{"formula": "gas-phase dissociation MoCpCl(CO)⁺ → MoCl(CO)⁺ + Cp", "xc": "ωB97M-V//ωB97X-D3(BJ)", "remark": "not checked against measurements; a ground state's spin is unsure", "dissociation energy at 0 K [eV]": 4.80}
{"formula": "wurtzite Al0.75Sc0.25N with Ca on 8.33% of the cation sites and Ti on 8.33% of the cation sites", "case": "stress-free, one quasi-random Al28Sc12Ti4Ca4N48 cell", "xc": "r2SCAN+rVV10", "density [g/cm³]": 3.386, "effective polar phonon frequency (perpendicular to c) [cm-1]": 584, "effective polar phonon frequency (along c) [cm-1]": 468}
{"formula": "polar Pca2₁ phase of ZrO2 with 3.12 cat.% Sr and compensating vacancies on 1.56% of O sites", "case": "biaxially strained (-3%) (111) film, one Zr31SrO63 special quasi-random supercell, monodomain state, direction 1 the long axis and direction 3 the polar axis, with P measured from fluorite", "xc": "r²SCAN", "remark": "not checked against measurements", "piezoelectric constant d33,f of a clamped film (along its normal) [pm/V]": -7.16}
{"formula": "gaseous triethylgallium (GaEt3)", "case": "C atom (bonded to 2 H, C and Ga; one of 3 alike), molecule in vacuo", "xc": "r2SCAN+rVV10", "bond length C-H [Å]": 1.10, "bond length C-C [Å]": 1.53, "bond length C-Ga [Å]": 1.97}
{"formula": "bare, unpassivated (110) RuAl", "case": "C atom (bonded to 2 O and C, and to Ru of the surface) of intact adsorbed EtCOOH, adsorption density 1.00 nm⁻²", "xc": "RPBE ΔSCF on r2SCAN+rVV10 geometries", "remark": "not checked against measurements", "core-level C 1s binding-energy shift (relative to C bonded to 2 O and C in gaseous EtCOOH, after adding the adsorbate-free surface's work function) [eV]": -3.48}
{"formula": "interstitial hydrogen near the interface between GeO2 and Ge(001)", "case": "bonded to 2 Ge (charge +1) or 1 Ge (charge -1), 6.3 Å into Ge from interface 1", "xc": "r²SCAN", "remark": "one site in one model; a metastable level in HSE06; its depth differs with its charge; the same calculation in HSE06 missed its lab check", "transition level above valence band of Ge (0/-1) [eV]": 0.04}
{"formula": "anatase polymorph of TiO2 with 1 Al and 1 V incorporated substitutionally at Ti sites for every 8 formula units", "case": "lowest-energy config. found, stress σ = 0, s.g. P2", "xc": "DD-PBE0 on r2SCAN+rVV10 geometries", "remark": "not checked against measurements", "calculated band gap [eV]": 3.00}
{"formula": "P21/c Hf0.5Zr0.5O2 with 6.25% of the cations replaced by Be, charge-balanced by O vacancies at 3.12% site concentration", "case": "fully relaxed, single Hf15Zr15Be2O62 SQS", "xc": "r²SCAN", "remark": "not checked against measurements", "energy relative to the polar Pca21 phase [meV per formula unit]": -50.6}
{"formula": "reaction Ti(CH3CH(CH2)CH3)F3* + H* → TiF3* + CH3CH(CH3)CH3* on Al-terminated γ-TiAl(110)", "xc": "RPBE//rev-vdW-DF2", "remark": "this method puts whole depositions too far uphill; may include the slab's own magnetism", "reaction energy (each species adsorbed separately) [eV]": -0.01}
{"formula": "gas-phase reaction Li(NEt2) → Li + NEt2", "xc": "PBE0-D3(BJ)", "remark": "not checked against measurements", "bond dissociation enthalpy at 298 K [kJ/mol]": 229.2, "reaction entropy at 298 K and 1 bar [J/(mol K)]": 121}
{"formula": "N/Ir(111) (fcc) with one N adatom per cell", "case": "surface area per cell: 102 Å²", "xc": "LAK + Boltzmann transport", "remark": "the same calculation in r2SCAN missed its lab check", "diffuseness 1 - p of electron scattering (share of drift momentum lost, 0 if specular)": 0.694, "added resistivity times thickness per surface of a thick film [μΩ cm nm]": 4.11, "diffuse-scattering cross-section per defect [Å²]": 22.1, "rise in resistivity times thickness over the clean surface's, scaled to one defect per nm² [μΩ cm nm]": 1.31}
{"formula": "gas-phase dissociative ionization e⁻ + SiF2(NEtMe) → SiF2⁺ + NEtMe + 2 e⁻", "xc": "r2SCAN-D4//ωB97X-D3(BJ)", "remark": "not checked against measurements", "thermochemical threshold energy at 0 K [eV]": 12.59}
{"formula": "perovskite SrTiO3/SrHfO3 (111) superlattice", "case": "alternating 1 and 1 cation planes, zero stress", "xc": "GGA-PBEsol", "remark": "not checked against measurements", "energy relative to 0.5 perovskite SrTiO3 + 0.5 perovskite SrHfO3 [meV per formula unit]": 64.7}
{"formula": "CHCCHCCHCHO/Ru(0001)", "xc": "r2SCAN+rVV10//rev-vdW-DF2", "remark": "the same calculation in rev-vdW-DF2 missed its lab check", "adsorption energy (negative if bound) [eV]": -7.12, "formation energy (against CH4(g), H2O(g) and H2(g)) [eV]": 5.79}
{"formula": "amorphous Ga-Zn-O with Ga:Zn = 2:1", "case": "O atom (neighbours Ga at 1.89 Å (which has 3 O), Ga at 1.92 Å (4 O), Ga at 1.92 Å (4 O); 2.55 Å from the defect) at an O vacancy (charge +1; the missing O was bonded to 2 Ga and 1 Zn; nearest metals Ga at 1.4 Å, Ga at 1.8 Å, Zn at 2.6 Å, Ga at 3.5 Å and Zn at 3.6 Å)", "xc": "HSE06 on r2SCAN geometries", "remark": "a learned potential made the glass; this form is never the stable one in HSE06", "net s spin on the atom (in its PAW sphere) [electrons]": 0.006, "net p spin on the atom (in its PAW sphere) [electrons]": 0.057}
{"formula": "C–H activation step 1,3-CHD(ad) → c-CH2CHCHCHCHCH(ad) + H(ad) on cobalt (0001)", "case": "chd: 1,3-cyclohexadiene", "xc": "RPBE//rev-vdW-DF2", "remark": "not checked against measurements", "reaction energy (each species adsorbed separately) [eV]": -0.37}
{"formula": "cleavage of the CHClI–Cl bond in gas-phase CHCl2I", "xc": "B2GP-PLYP-D3(BJ)//ωB97X-D3(BJ)", "remark": "not checked against measurements", "bond dissociation energy at 0 K [eV]": 3.06}
{"formula": "amorphous SiC:H with a hydrogen content of 42 at.% (simulation cell Si40C44H60)", "case": "reaction Si-CH3 + H2 → Si-H + CH4 of one molecule with one Si-CH3 bond, single typical site, bond length 1.86 Å, first shell of target Si: 4 C, of leaving C: 3 H and 1 Si, angles to the bond at C: 107°, 113°, 114°", "xc": "transition-state theory on r2SCAN+rVV10", "remark": "not checked against measurements; the glass is a bond-switching model; other bonds change too; no tunnelling or back reaction", "log10 of the prefactor in s⁻¹ (including the zero-point term, 25 °C)": 11.5, "log10 of the rate constant in s⁻¹ (once the molecule is beside the bond, 400 °C)": -10.5, "log10 of the rate per bond in s⁻¹ (in equilibrium with the gas at 1 bar, 400 °C)": -15.5, "log10 of the prefactor in s⁻¹ (including the zero-point term, 400 °C)": 11.4, "log10 of the rate constant in s⁻¹ (once the molecule is beside the bond, 900 °C)": -1.3, "log10 of the rate per bond in s⁻¹ (in equilibrium with the gas at 1 bar, 900 °C)": -6.1}
{"formula": "BH2N(C(CH3)(NCH(CH3)2))(CH(CH3)2)* → BHN(C(CH3)(NCH(CH3)2))(CH(CH3)2)* + H* on Cu(111)", "xc": "optB88-vdW//rev-vdW-DF2", "remark": "the same calculation in rev-vdW-DF2 missed its lab check", "activation barrier from the adsorbed reactant [eV]": 0.69, "energy of the transition state relative to the gas-phase reactant [eV]": -0.45}
{"formula": "bare W(110)", "case": "(3-aminopropyl)triethoxysilane adsorbed, 1.13 nm² cell", "xc": "r2SCAN+rVV10", "change in the cell's dipole moment on adsorption (positive if its positive end points outward) [e Å]": 1.52, "change in work function on adsorption [eV]": -2.43, "zero-point correction to the adsorption energy [eV]": -0.01, "harmonic entropy of adsorption (250 °C, 1 bar) [J/(mol K)]": -253}
{"formula": "amorphous indium gallium zinc oxide with an atomic ratio of In:Ga:Zn = 4:1:1", "case": "O atom (neighbours Ga at 1.80 Å (which has 4 O), Ga at 1.92 Å (5 O), In at 2.11 Å (5 O); 3.92 Å from the defect) at interstitial H (charge -1; as H on metal; nearest metals In at 1.8 Å, Zn at 2.1 Å, In at 2.6 Å, Zn at 2.8 Å and In at 3.0 Å)", "xc": "r²SCAN", "remark": "not checked against measurements; a learned potential made the glass; usually not the lowest form at this charge; without the cell's charged background, about 0.2 eV higher per unit of positive charge; with the core hole its sign may differ", "initial-state O 1s binding-energy shift (relative to its element's mean in the defect-free film) [eV]": -0.29, "initial-state O 1s binding-energy shift (relative to the same atom without the defect) [eV]": -0.51}
{"formula": "atomic H adsorbed on amorphous SiO2 with 2.1 OSiMe3 and 2.1 OH per nm²", "case": "coverage 0.69 per nm²", "xc": "RPBE-D3//r2SCAN+rVV10", "remark": "not checked against measurements; one small patch, and a learned potential made the glass; the surface is metastable, as it has a lower form; at best metastable, as a reacted form is lower in r2SCAN+rVV10", "adsorption energy (negative if bound) [eV]": -0.05, "adsorption energy (against half a free H2 molecule) [eV]": 2.23}
{"formula": "a free-standing (10-10) film of 3 cation layers cut from wurtzite (P63mc) ZnO", "case": "bare", "xc": "r2SCAN+rVV10", "remark": "not checked against measurements", "surface stress along the cell's 3.23 Å edge (positive if tensile) [N/m]": -1.63, "surface stress perpendicular to the cell's 3.23 Å edge (positive if tensile) [N/m]": -1.31, "magnitude of the shear surface stress along the cell's 3.23 Å edge [N/m]": 0.00}
{"formula": "amorphous Si2N2O with 1.7 NH2, 3.4 OH and 3.4 NH per nm²", "case": "etch step (*NH)2(*O)Si(OH) + HF(g) → (*NH)(*O)SiF(OH) + *NH2 (HF breaking the Si-N back bond), at the Si that starts bonded to O at 1.62, O at 1.66, N at 1.70 and N at 1.73 Å, whose 1.73 Å bond breaks, 1.18 nm² cell", "xc": "r2SCAN+rVV10", "remark": "one patch of a glass that a learned potential made; one site of one small amorphous model; the surface is metastable, as it has a lower form", "highest occupied level of the slab (before the step, relative to vacuum) [eV]": -5.58, "lowest unoccupied level of the slab (before the step, relative to vacuum) [eV]": -1.14, "change in the cell's outward dipole (at the transition state, from the surface before the step) [e Å]": -0.31, "Hirshfeld charge of the reacting N atom (at the transition state) [e]": -0.21}
{"formula": "amorphous InGaZnO4 surface at a coverage of 6.9 OH per nm²", "case": "surface Zn atom (bonded to 4 O; 1.9 Å below the adsorbate-free surface's top heavy atom) beside reacted SiCl4 (split into Cl3Si (on O) and Cl (on Ga)), adsorption density 0.86 nm⁻²", "xc": "HSE06 ΔSCF on r2SCAN+rVV10 geometries", "remark": "its lab check passed, but had no case like this; one small patch, and a learned potential made the glass; the surface is metastable, as it has a lower form; its calibration, in a metal, may not carry over; other products may be lower", "core-level Zn 2p3/2 binding energy (from the vacuum level of the adsorbate-free surface, calibrated to one measured line) [eV]": 1026.27}
{"formula": "amorphous In-Ga-O with In:Ga = 1:5", "case": "O atom (neighbours Ga at 1.84 Å (which has 4 O), Ga at 1.84 Å (3 O), In at 2.19 Å (6 O); 2.59 Å from the defect) at an O vacancy (charge +1; the missing O was bonded to 3 Ga; nearest metals Ga at 1.7 Å, Ga at 1.8 Å, Ga at 2.3 Å, Ga at 2.7 Å and Ga at 3.4 Å)", "xc": "r²SCAN", "remark": "not checked against measurements; a learned potential made the glass; the structure isn't a minimum in HSE06; this form is never the stable one in HSE06", "isotropic ¹⁷O hyperfine coupling [MHz]": -49.5, "principal ¹⁷O hyperfine value (smallest in size) [MHz]": -37.2, "principal ¹⁷O hyperfine value (middle in size) [MHz]": -37.7, "principal ¹⁷O hyperfine value (largest in size) [MHz]": -73.6}
{"formula": "clean (110) facet of Mo", "case": "reaction MoO2Cl2 → MoOCl2* + O* at a full inhibitor layer of trichloro(propyl)silane (bound by Si(nPr)Cl3 → SiC3H7* + 3 Cl*; 2.0 per nm²), 1.54 nm² surface unit cell, gas-phase pressure of 10 Pa", "xc": "transition-state theory on optB88-vdW//r2SCAN+rVV10", "remark": "not checked against measurements; its electronic state is in doubt; the inhibitors move aside, over an unknown barrier; the product can fall back, so it assumes a further step that takes 1 s; with estimated vibrations", "log10 of the net rate per site in s⁻¹, ignoring competing reactions (250 °C)": -1.7, "log10 of the net rate per site in s⁻¹, ignoring competing reactions (400 °C)": -4.5, "log10 of the net rate per site in s⁻¹, ignoring competing reactions (550 °C)": -6.3}
{"formula": "a-HfO2/a-In3GaZn2O8 stack", "case": "Ga atom (bonded to 4 O at 1.79 to 1.95 Å; 6.1 Å from the defect's centre; 1.1 Å into the amorphous In3GaZn2O8 from the interface) at an O vacancy with added H (charge +3; 0.3 Å into the amorphous HfO2 from the interface) in a stack", "xc": "PBEsol ΔSCF on HSE06 geometries", "remark": "atoms' shifts narrowly missed their lab check; one small model of the interface; includes a wider rearrangement of the stack; atoms move off their sites; the passivant doesn't stay bonded at the defect", "core-level Ga 2p binding-energy shift (relative to the mean line inside the amorphous In3GaZn2O8 without the defect) [eV]": 0.46, "initial-state part of the Ga 2p shift (relative to the mean line inside the amorphous In3GaZn2O8 without the defect) [eV]": 0.54, "final-state (screening) part of the Ga 2p shift (relative to the mean line inside the amorphous In3GaZn2O8 without the defect) [eV]": -0.08}
{"formula": "amorphous In-Ga-O with In:Ga = 1:1", "case": "O atom (bonded to 4 In; 2.83 Å from the defect) at interstitial H (charge -1; as a hydroxyl; nearest metals In at 2.4 Å, In at 2.5 Å, Ga at 2.8 Å, In at 2.9 Å and In at 3.0 Å)", "xc": "HSE06 on r2SCAN geometries", "remark": "such values missed their lab check; a learned potential made the glass; it may ionize in a larger cell; metals trap two of the electrons, and in HSE06 such forms are almost never as stable as charge +1; includes a lasting rearrangement of the glass", "quadrupole coupling C_Q of ¹⁷O [MHz]": 1.95}
{"formula": "monoclinic HfO2 in P21/c symmetry with an Zr fraction of 25% on the cation sites, dopants occupying neighbouring cation planes in turn, the planes normal to c of the polar phase", "case": "unstrained Hf24Zr8O64 supercell", "xc": "GGA-PBEsol", "mean static permittivity (at fixed strain)": 18.8, "lowest principal static permittivity (at fixed strain)": 15.4, "middle principal static permittivity (at fixed strain)": 19.4, "highest principal static permittivity (at fixed strain)": 21.6}
{"formula": "amorphous Ta2O5 with 4.7 OH per nm²", "case": "reaction O-[C3H9Si]* + MoO2Cl2 → O-MoOCl2(O[C3H9Si])* at a full inhibitor layer of (dimethylamino)trimethylsilane (bound by SiMe3(NMe2) + H* → SiC3H9* + C2H7N; 3.9 per nm²), 1.27 nm² cell", "xc": "HSE06-D3(BJ)//r2SCAN+rVV10", "remark": "not checked against measurements; one patch of a glass that a learned potential made; the slab has a lower form", "transition-state energy (relative to the separated reactants) [eV]": 1.78, "activation barrier (from the adsorbed state) [eV]": 2.32, "reaction energy (from the separated reactants to the adsorbed products) [eV]": 0.26}
{"formula": "C", "sg": "Fd-3m", "case": "B on C's site next to interstitial H, charge 0", "xc": "r²SCAN", "remark": "such values missed their lab check", "initial-state C 1s binding-energy shift from the perfect crystal (one atom 1.4 Å from the defect's centre) [eV]": 0.46, "initial-state C 1s binding-energy shift from the perfect crystal (one atom 1.5 Å from the defect's centre) [eV]": -0.61, "initial-state C 1s binding-energy shift from the perfect crystal (mean over 2 atoms 1.9 Å from the defect's centre) [eV]": -1.07, "initial-state C 1s binding-energy shift from the perfect crystal (mean over 2 atoms 2.3 Å from the defect's centre, the lower in value of 2 sorts there) [eV]": 0.05, "initial-state C 1s binding-energy shift from the perfect crystal (mean over 2 atoms 2.3 Å from the defect's centre, the higher in value of 2 sorts there) [eV]": 0.24, "initial-state C 1s binding-energy shift from the perfect crystal (one atom 2.5 Å from the defect's centre) [eV]": 0.41}